Q: What does HSE06 hybrid DFT give for Pb$_{2}$CdSnTe$_{4}$ in R3m, #160 (ε_[0001] = +2%, uniaxial)?
A: The theoretical band gap is 0.57 eV.